| compound | case | functional | remark | E(0/-1) − E_v, 1L-MoS₂ [eV] | E(0/-2) − E_v, 1L-MoS₂ [eV] |
|---|---|---|---|---|---|
| O interstitial near the amorphous Al₂O₃/monolayer MoS₂ interface | 0.4 Å into the monolayer MoS2 from interface 1, bonded to 1 S at charge 0, bonded to 2 Al + 1 H at charge -2 | HISS | one site in one model; one charge is only metastable; includes a wider rearrangement of the stack; the defect moves or rebonds away from this site; not converged with the cell's size; its depth differs with its charge; the same calculation in HSE06 missed its lab check | 3.64 | 2.51 |